Simulation summary

compound  space group  case  method  remark  result
ordered In0.5Al0.5P0.5Sb0.5  No. 156  neutral P-on-Sb antisite defect (PSb), 36-atom host supercell  r2SCAN  -  density of states within about 0.4 eV of the Fermi level 0.045 states/eV per atom
IrCo2Ni2Al5  P4mm  -  HSE06  -  net magnetic moment 0.23 μB per atom
Co6PdNi  P3m1  Cu substituting for Co (site 5 of 6), 4.17% Cu  PBEsol  -  density of states within about 0.4 eV of the Fermi level 1.014 states/eV per atom; spin polarisation near the Fermi level -59.34 %; net spin moment of the cell 41.95 μB; largest spin moment on one atom 1.810 μB
ordered Sr0.8Ca0.2O  No. 87  Na-for-Ca substitution (NaCa), substituted fraction x = 1/4  TM  doubtful: the moment doesn't fit the electron count, so bands are partly filled on this k-mesh  net spin moment of the cell 0.550 μB; largest spin moment on one atom 0.039 μB
Fe4Pt5  I4/mmm  (110) surface, 22.7 Å film  PBEsol  -  surface energy 2.60 J/m²
Ti2GaN (titanium gallium nitride)  No. 194  -  PBEsol  -  density of states within about 0.4 eV of the Fermi level 0.429 states/eV per atom
IrNiCu2Ag3  Cm  -  HISS  -  volume 14.4 Å³ per atom
BeHgZn2Te4 (beryllium mercury zinc telluride)  No. 82  In-for-Zn substitution (InZn) (site 2 of 2), substituted fraction x = 1/10  WC  doubtful: it includes the strain energy of another functional's geometry  substitution energy 1.02 eV
Nb-Au compound NbAu2  No. 191  (11-20) surface, film thickness 6.9 Å  PET-OMat-S (machine-learned potential)  -  surface energy 1.62 J/m²
Au-Sn compound AuSn2  No. 15  (001) surface, film thickness 6.4 Å  vdW-DF2  doubtful  density of states within about 0.2 eV of the Fermi level 0.610 states/eV per atom
In4AlPAs4  I-4m2  (100) surface, 8.4 Å film  HSE06  -  mean distance to the nearest neighbour 2.545 Å; distance between the film's outermost nuclei 6.942 Å; shortest distance between two atoms 2.431 Å
stannite SnHgCu2Te4  -  -  B3LYP  -  calculated widest gap near the Fermi level 0.551 eV; calculated gap between filled and empty levels 0.551 eV